Simulation summary

[DFT (r2SCAN)] 4H-SiC [P63mc], F on C's site next to vanadium (V, which isn't a vacancy) on Si's site, 4H polytype, charge +3, Cs symmetry: bond length F-Si (the shortest at the defect) = 1.830 Å, net spin moment = 1 μB
[DFT (r2SCAN)] Mn diffusion along the coincidence interface of Cu(111) with C-terminated 3C-SiC(-1-1-1), 13:9 heterointerface supercell, azimuthal angle 13.9°, misfit strain of -1.4% and -1.4% accommodated in SiC (remark: this method missed its lab check; an idealized interface): activation energy including any defect formation (along [-101]) = 1.24 eV, activation energy including any defect formation (along [1-21]) = 1.24 eV, activation energy in the easiest direction minus the bulk's = -0.65 eV, activation energy in the easiest direction minus the bulk's, plus the segregation energy = -1.37 eV
[DFT (r2SCAN)] amorphous Ga-Zn mixed oxide with a molar Ga-to-Zn ratio of 1:1, O atom (bonded to 1 Ga and 2 Zn; 3.52 Å from the defect) at an O vacancy (charge +2; the missing O was bonded to 1 Ga and 3 Zn; nearest metals Ga at 2.1 Å, Zn at 2.2 Å, Zn at 2.3 Å, Zn at 2.4 Å and Zn at 3.7 Å) (remark: not checked against measurements; a learned potential made the glass; without the cell's charged background, about 0.2 eV higher per unit of positive charge; with the core hole its sign may differ): initial-state O 1s binding-energy shift (relative to its element's mean in the defect-free film) = 0.17 eV, initial-state O 1s binding-energy shift (relative to the same atom without the defect) = 0.23 eV
[r2SCAN+rVV10] sphalerite-structure Al0.67Sc0.33N:(Ca,Si) with 2.08 at.% Ca and 2.08 at.% Si relative to all cations, unstressed, disorder represented by a single Al30Sc16SiCaN48 quasirandom cell: mean Bader charge of Al = 2.48 e, mean Bader charge of Sc = 1.86 e, mean Bader charge of Ca = 1.41 e, mean Bader charge of Si = 3.12 e, mean Bader charge of N = -2.27 e
[DFT (r2SCAN)] Rh [Fm-3m], Mn-O pair (Mn on Rh's site and interstitial O), 108-site supercell, 3.18 Å apart, sharing 2 host neighbours, O beside 4 Rh (remark: not checked against measurements): binding energy (positive if they attract) = 0.001 eV
[r2SCAN+rVV10] α-AlF3(01-12) at the hexacoordinated surface site, reaction AlCl2* + F* + HCl(g) → AlCl3* + HF(g) at a top Al atom (originally bonded to 6 F), surface unit cell of 1.92 nm² (remark: not checked against measurements; a state may be metastable): reaction energy of the ligand's uptake = 1.34 eV
[rev-vdW-DF2 on r2SCAN+rVV10 geometries] vitreous GeSe, reaction Ge-Ge + HF → Ge-F + H-Ge of one molecule with one Ge-Ge bond, at one 2.59 Å Ge–Ge bond selected for a low-lying TS, attacked centre linked to 2 Se and 1 Ge, leaving centre to 3 Se and 1 Ge with its back bonds at 107°, 116° and 122° to that bond (remark: barely checked against measurements; a learned potential made the glass; probably about 0.2 eV too low, to judge by coupled cluster on molecules): transition-state energy (relative to the free gas and the empty glass) = 0.41 eV, activation barrier (from the molecule's lowest state beside the bond) = 0.50 eV
[optB88-vdW//rev-vdW-DF2] dissociation of adsorbed CH3C(C)O into adsorbed CH3CC and adsorbed O on Si-terminated MnP-type RhSi(011) (axes b < a < c) precovered with 15.2 Si atoms/nm², 1.58 nm² surface supercell (remark: the same calculation in rev-vdW-DF2 missed its lab check on clean surfaces' barriers; the barrier may be too high, as the path starts above the reactants' lowest state; the surface itself rearranges; the clean surface was searched harder than the layer): energy of the transition state less that on the clean surface, both relative to the gas = -0.61 eV
[harmonic transition-state theory on RPBE//rev-vdW-DF2] reaction Ir(C2H4)2(acac)* → Ir(C2H4)(acac)* + C2H4* on Ir(211) precovered with 5.5 H per nm², 1.82 nm² cell, acac: acetylacetonate (remark: DFT didn't follow the whole path; may be too fast, as any rise to the separated fragments isn't counted; the reactant is unbound in this method, so this means little): log10 of the forward rate constant in s⁻¹ (200 °C) = 10.3, log10 of the forward rate constant in s⁻¹ (300 °C) = 10.7, log10 of the forward rate constant in s⁻¹ (400 °C) = 11.0
[optB88-vdW//rev-vdW-DF2] Si2H6 adsorbate on the Si-terminated (011) surface of IrSi (axis setting b < a < c) precovered with 7.6 Si atoms per nm², 1.57 nm² surface supercell (remark: the same calculation in rev-vdW-DF2 missed its lab check on clean surfaces): adsorption energy (negative if bound) = -0.51 eV
[DD-RSH-CAM] Al7N8Sc [Cm], Pt_{Al} center, atomically ordered alloy, substitution at the 2a Wyckoff site, 4 neighbouring N atoms, average site–N distance 1.91 Å: distance from the Pt atom to its nearest neighbour, N (charge 0) = 2.10 Å, displacement of the Pt atom from the lattice site (charge 0) = 0.34 Å, distance from the Pt atom to its nearest neighbour, N (charge -1) = 2.15 Å, displacement of the Pt atom from the lattice site (charge -1) = 0.27 Å, distance from the Pt atom to its nearest neighbour, N (charge -2) = 2.09 Å, displacement of the Pt atom from the lattice site (charge -2) = 0.50 Å
[DFT (r2SCAN)] monoclinic hafnium oxide [P21/c], (F_{O} + Ba_{Hf}) complex, on O bonded to 3 Hf at 2.08 Å on average, magnetization 1 μB per cell at charge -2 and 0 μB per cell at charge -3 (remark: it has rearranged away from the named sites; one charge is never the lowest (negative U); one charge would lose its carrier to a band; such barriers missed their lab check, and real ones can be far lower): classical capture barrier from the configuration-coordinate curves (electron capture at charge -2) = 0.24 eV, Marcus capture barrier (electron capture at charge -2) = 0.24 eV
[binary-encounter-Bethe (BEB) theory on G0W0 levels//ωB97X-D3(BJ)] gaseous AcOtBu, name: tert-butyl acetate (remark: this method missed its lab check): peak total electron-impact ionization cross section = 19.3 Å²
[DFT (r2SCAN)] interstitial O near the interface of amorphous Al2O3 on amorphous In3GaZn2O8, 3.6 Å into the amorphous Al2O3 from interface 1, bonded to 1 Al + 1 In + 1 O at charge +1, bonded to 3 Al at charge -2 (remark: one site in one model; shallow levels aren't counted): stable charge with the Fermi level at the VBM of amorphous In3GaZn2O8 = 0.00 e, stable charge with the Fermi level at the CBM of amorphous In3GaZn2O8 = -2 e
[DFT (r2SCAN)] amorphous Ga-Zn mixed oxide with a molar Ga-to-Zn ratio of 5:1, Ga atom (with a share of the trapped electrons; neighbours O at 1.85, 1.90 and 1.92 Å; nearest metal Ga at 2.45 Å; 1.62 Å from the defect) at an O vacancy with one H 2.1 Å away (charge -1; as H on metal; the missing O was bonded to 3 Ga; the metals nearest to the vacant site are Ga at 1.5 Å, Ga at 1.6 Å, Ga at 2.1 Å, Ga at 3.2 Å and Zn at 3.3 Å) (remark: such values missed their lab check; a learned potential made the glass; metals trap two of the electrons): quadrupole coupling C_Q of ⁷¹Ga = -22.4 MHz, field-gradient asymmetry η = 0.73
[PBEsol on HSE06 geometries] monoclinic zirconia, (H_{i} + Y_{Zr}) complex, charge -1, spin 1/2, about C1 symmetry, nucleus: H with 1 O at 0.98 Å and 1 Zr at 2.35 Å, part of the defect, 2.35 Å from the atom with the most spin (remark: this charge is never the stable one): isotropic ¹H hyperfine coupling a = 6.83 MHz, axial ¹H hyperfine coupling b (A∥ = a + 2b) = 1.85 MHz, net spin on the atom (in its Voronoi cell) = 0.011 electrons
[DFT (r2SCAN)] indium phosphide [F-43m], Ga substituting for In at the P core of a 90° Shockley partial, Burgers vector 1/6⟨112⟩, line along ⟨110⟩, glide plane (111), core structure: glide set, with the double-period reconstruction, one defect per 16.7 Å of line: distance from Ga to its nearest atom (at the core, charge 0) = 2.37 Å, Löwdin charge of Ga (at the core, charge 0) = 0.15 e, distance of its best site from the core's centre (charge 0) = 6.5 Å, excess Voronoi volume of its best site in the clean core (charge 0) = -3.4 %
[detailed balance with unit sticking on optB88-vdW//rev-vdW-DF2] Al(C2H5)2I adsorbed on Al/Cu-terminated θ-CuAl2(101) (remark: the same calculation in rev-vdW-DF2 missed its lab check on binding energies; a bond is so stretched that an adsorbate may be little more than its pieces): log10 of the desorption rate constant in s⁻¹ (200 °C) = -1.0, log10 of the desorption rate constant in s⁻¹ (300 °C) = 2.0, log10 of the desorption rate constant in s⁻¹ (400 °C) = 4.1
[optB88-vdW//rev-vdW-DF2] Al(N(CH3)2)3 adsorbed on Al/Ni-terminated NiAl(110) precovered with 3.0 CH2CHCH2 per nm², 1.64 nm² cell (remark: the same calculation in rev-vdW-DF2 missed its lab check on clean surfaces; the layer rearranges into a higher form than its reference, and a lower one may exist): adsorption energy (negative if bound) = -2.28 eV, change in adsorption energy from the clean surface (positive if weaker) = 0.41 eV
[HSE06 ΔSCF on r2SCAN+rVV10 geometries] clean (10-10) surface of wurtzite ZnO, Cl atom (in Cl2Ti; bonded to Ti, and to 2 Zn of the surface) of the adsorbed product of the step TiCl3* → TiCl2* + Cl* (earlier: TiCl4 dissociates at its bond to Cl), adsorption density 0.75 nm⁻² (remark: its lab check passed, but had no case like this; the product may have lower forms): core-level Cl 2p3/2 binding energy (from the vacuum level of the adsorbate-free surface, calibrated to one measured line) = 204.66 eV
[ωB97M-V/SMD//B3LYP-D4] first transition state in the aqueous cleavage of the Si-C bond of SiF3-CH2NH2 (a cluster model of a low-k film, as made or after a plasma) by acid hydrolysis with H3O⁺, 3 further explicit waters, etchant at 1 mol/L, associative path; at this point: 2 Si-O bonds form: Si-C Wiberg bond order (bond to the leaving group) = 0.75, intrinsic atomic orbital charge on the central Si = 1.93 e, intrinsic atomic orbital charge on the leaving C = -0.57 e
[rev-vdW-DF2//r2SCAN+rVV10] Mo(110) with 8.0×10¹⁴ cm⁻² F adsorbed on the terrace, etch step *MoF5 + *F → MoF6(g) (the Mo is an adatom, and takes F from the terrace), surface unit cell of 1.12 nm² (remark: not checked against measurements; the product is barely a minimum): reaction energy (to the adsorbed products, before desorption) = 1.14 eV, desorption energy of the gaseous product = 2.68 eV
[hybrid DFT (HSE06)] gallium arsenide, (Be_{Ga} + As_{Ga}) complex, charge 0, spin 1/2, about Cs symmetry, nucleus: As with 1 Be at 2.29 Å, 2 Ga at 2.47 Å and 1 As at 2.54 Å, 4.31 Å from the atom with the most spin (remark: the isotropic part lacks core polarization; in a test radical the isotropic part was over 25% off the all-electron value): principal ⁷⁵As hyperfine value (smallest in size) = 31.6 MHz, principal ⁷⁵As hyperfine value (middle in size) = 34.2 MHz, principal ⁷⁵As hyperfine value (largest in size) = 222 MHz
[HSE06 on r2SCAN geometries] amorphous-phase In2O3, O atom (bonded to 3 In; 3.33 Å from the defect) at interstitial H (charge -1; as a hydroxyl; nearest metals In at 2.6 Å, In at 2.7 Å, In at 2.8 Å, In at 3.5 Å and In at 3.6 Å) (remark: such values missed their lab check; a learned potential made the glass; the structure isn't a minimum in HSE06; it may ionize in a larger cell; metals trap two of the electrons, and in HSE06 such forms are almost never as stable as charge +1; includes a lasting rearrangement of the glass): quadrupole coupling C_Q of ¹⁷O = 5.21 MHz
[optB88-vdW//rev-vdW-DF2] the reaction Si2H6* → SiH3SiH2* + H* on Si-terminated tetragonal MoSi2(112) precovered with 7.3 O per nm², 1.24 nm² cell (remark: the same calculation in rev-vdW-DF2 missed its lab check on clean surfaces' barriers; the surface itself rearranges; the layer rearranges into a lower form than its reference; counts from the reactant's rearranged layer; may include a further rebuilding of the surface; a lower path may have been missed): reverse activation barrier from the separately adsorbed products = 0.80 eV
[ωB97M-V/C-PCM//B3LYP-D4] Ge–N bond breaking by HF(aq) aided by H3O⁺(aq) at an oxidized germanium nitride surface (cluster model: GeF3-NHGe(OH)3), associative route in 1 M pre-associated etchant with 3 extra explicit solvent waters (remark: this method missed its lab check; the change with temperature is unreliable; rough, as its top isn't a saddle): log10 of the Eyring rate per bond in s⁻¹ (80 °C, 1 mol/L of preassociated etchant) = 4.9
[PBEsol on HSE06 geometries] alpha-alumina, vanadium on the Al site, charge -1, spin 3/2, about C3 symmetry, nucleus: Al with 6 O at 1.84 to 2.01 Å, 2.78 Å from the atom with the most spin, mean of 3 alike (remark: the isotropic part lacks core polarization): isotropic ²⁷Al hyperfine coupling a = 2.33 MHz, axial ²⁷Al hyperfine coupling b (A∥ = a + 2b) = 0.85 MHz
[binary-encounter-Bethe (BEB) theory on G0W0 levels//ωB97X-D3(BJ)] gaseous Ru(allyl)Br, name: (allyl)bromoruthenium (remark: not checked against measurements): peak total electron-impact ionization cross section = 18.9 Å², electron energy at the peak of the ionization cross section = 68 eV
[r2SCAN-D4//ωB97X-D3(BJ)] gas-phase dissociative ionization e⁻ + Ti(SiMe3)(OMe)3 → Ti(OMe)3⁺ + SiMe3 + 2 e⁻ (remark: not checked against measurements): thermochemical threshold energy at 0 K = 8.41 eV
[r2SCAN+rVV10] (101) surface of α-cristobalite SiO2 with 4.9 Q³ silanols/nm², band of the C-C stretch of CH bonded to two C and Mg (mixed with the bend of CH bonded to two C and Mg; the higher in wavenumber of 2 such; 2 modes per cell) at the reacting site after the step O-SiMe3* + MgCp2 → O-Mg(C5H5)* + Si(C5H5)Me3 (earlier: SiMe3(NMe2) binds at O-H and loses NMe2 as HNMe2), 1.6 nm² supercell (remark: the product may have lower forms): mean length of the stretching bonds = 1.418 Å, Cartesian force constant between the bond's two atoms (along the bond) = 28.2 eV/Å², share of the named motion in the band = 77 %
[ωB97M-V/SMD//B3LYP-D4] third intermediate in the aqueous cleavage of the Si-N bond of Si(OH)2F-NHSiH3 (a cluster model of silicon nitride) by HF with H3PO4, 3 further explicit waters, etchant at 1 mol/L, its parts already together, associative path; at this point: adduct: Si-N Wiberg bond order (bond to the leaving group) = 0.43, intrinsic atomic orbital charge on the central Si = 1.96 e, intrinsic atomic orbital charge on the leaving N = -0.94 e
[r2SCAN+rVV10] nonpolar orthorhombic Pbcn polymorph of HfO2 at cation fractions of 6.25% Si and 6.25% Ce, unstressed, disorder represented by a single Hf28Si2Ce2O64 quasirandom cell (remark: not checked against measurements): energy relative to the polar Pca21 phase = 34.2 meV per formula unit